First-principles data

1. orthorhombic HoFeO3: r²SCAN+U (remark: 4f moments left out) net magnetic moment 0.00 μB per atom [expt.: saturation moment per atom 0.0082 μB (orthoferrite, in a saturating field, weak ferromagnetic moment of canted antiferromagnet)]
2. trigonal Be2 P2 Sr1 (P-3m1): r2SCAN net magnetic moment 0.00 μB per atom
3. cubic Fe2 K1 O4 Rb1 (F-43m): r2SCAN net magnetic moment 0.00 μB per atom
4. orthorhombic Li5 Mn1 O4 (Aea2): r2SCAN (remark: the magnetic order is undecided) net magnetic moment 0.40 μB per atom
5. rhombohedral C1 Lu2 S1 (R-3m): r2SCAN net magnetic moment 0.00 μB per atom
6. CsNaSnO3 (Cmcm): r2SCAN net magnetic moment 0.00 μB per atom
7. orthorhombic Cs2 Cu1 Se4 V1 (Fddd): PBE net magnetic moment 0.00 μB per atom
8. tetragonal F4 Na1 Tl1 (I41/amd): r2SCAN net magnetic moment 0.00 μB per atom
9. tetragonal Cs2 Nb1 Te4 Tl1 (I-42d): r²SCAN+rVV10 net magnetic moment 0.00 μB per atom
10. rock-salt AlN: r²SCAN+rVV10 net magnetic moment 0.00 μB per atom
11. rhombohedral Co3 Mn1 O6 (R3): r²SCAN+U net magnetic moment 0.00 μB per atom
12. tetragonal Cr1 O4 W1 (I41md): r2SCAN (remark: the magnetic order is undecided) net magnetic moment 0.67 μB per atom
13. NaH2P3O6F6 (C2/c): r²SCAN+rVV10 net magnetic moment 0.00 μB per atom
14. hexagonal Bi1 Pd1 U1 (P63mc): r2SCAN net magnetic moment 0.00 μB per atom
15. hexagonal I3 K1 V1 (P63/mmc): PBE net magnetic moment 0.00 μB per atom
16. Sr3Zn2Al2 (Immm): r2SCAN net magnetic moment 0.00 μB per atom
17. tetragonal Ag2 Li2 Ti1 (P4/nmm): r2SCAN net magnetic moment 0.00 μB per atom
18. orthorhombic Cu1 K3 S2 (Ibam): HSEsol net magnetic moment 0.00 μB per atom
19. LaPt3B2 (P6/mmm): r2SCAN (remark: the magnetic order is undecided) net magnetic moment 0.00 μB per atom
20. rhombohedral Rb2 Se4 Sm1 Ti1 (R-3m): r²SCAN+rVV10 (remark: 4f moments left out) net magnetic moment 0.00 μB per atom
21. orthorhombic As1 Co1 Nb1 (Pnma): PBE net magnetic moment 0.00 μB per atom
22. monoclinic Hf1 O8 W2 (C2/m): HSE06 net magnetic moment 0.00 μB per atom
23. tetragonal B2 Os4 Re1 Ta1 W2 (P4/mbm): PBE net magnetic moment 0.00 μB per atom
24. YIr3B (Pm-3m): r2SCAN net magnetic moment 0.00 μB per atom